Simulation summary

formula & symmetry & system & theory & remark & E$_{seg}$ per Si atom (bulk → relaxed cleavage surface, negative values weaken cohesion) [eV] & relative shift of the relaxed separation work from the pure-crystal value [%] & relaxed work of separation W$_{sep}$ (both surfaces combined) [J m⁻²] \\
\hline
aluminum(III) oxide & R-3c, #167 & decohesion at a (01-12) layer of silicon atoms substituting for aluminum, corundum-type structure, 2.05 Si per nm² or 1 per 2 primitive cells of the plane, neutral cell, cut between atomic planes 1.35 Å apart, with O outermost on both sides & r²SCAN+rVV10 on r²SCAN geometries & not checked against measurements; may depend on the slab's thickness & -2.82 & -21.1 & 3.47 \\